HSE06 hybrid DFT predicts that YTiSi in P4/nmm has a cell volume per atom of 20.4 Å^3/atom. MACE-MPA-0 (machine-learned potential) predicts that InAl3N3As in R3m has a cell volume per atom of 14.4 Å^3/atom. r2SCAN meta-GGA predicts that Cs2SnGeF2Br4 in Pm has an E_form of -1.82 eV/atom. DFT (PBEsol) predicts that FeAlH₆ in R-3 has a cell volume per atom of 6.6 Å^3/atom.